Computed values

B3LYP-D4/C-PCM predicts that TS2 of the aqueous GeHF2-SiH3 + F⁻ reaction (Ge–Si cleavage, cluster model of SiGe) (3 further explicit waters, etchant at 1 mol/L, associative path; at this point: Ge-O forms) has a Ge-Si bond distance (bond to the leaving group) of 2.402 Å, a modulus of the imaginary frequency ωi of 48 cm^-1, a length of the forming Ge–O bond of 2.529 Å and an entering group–reaction centre–leaving group angle of 79 deg.